DFT results

Task: estimate the r²SCAN+rVV10 result for a single W adatom on the W/Al(111) surface alloy with 25% W in the top layer (remark: the adatom is partly embedded, or the surface buckles under it; the added element's arrangement is assumed).
Answer: d(ad–W), shortest, most stable site 2.37 Å, vertical adatom height in the most favourable adsorption site, referenced to the clean surface's outermost atom 1.06 Å and absolute Hirshfeld spin moment of the adatom at its most stable site 0.93 μ_B

Task: estimate the r²SCAN+rVV10 result for an adsorbed Ta monomer on W(110) stretched biaxially by 1.5%.
Answer: shortest distance to an W atom at the transition state of the lowest-barrier hop 2.46 Å, adatom height at the transition state of the easiest hop, relative to the clean surface's outermost atom 1.95 Å, Bader charge at the saddle point for the most favorable hop 0.32 e and magnitude of the adatom's Hirshfeld magnetic moment (spin only) at the easiest hop's transition state 0.00 μ_B

Task: estimate the r²SCAN+rVV10 result for Mo single adatom on one-layer WS2, 3% biaxial stretch (remark: the adatom is metastable, as it's lower once it enters or rearranges the surface).
Answer: d(ad–W), shortest, most stable site 2.21 Å, vertical adatom height in the most favourable adsorption site, referenced to the clean surface's outermost atom -0.39 Å and absolute Hirshfeld spin moment of the adatom at its most stable site 0.00 μ_B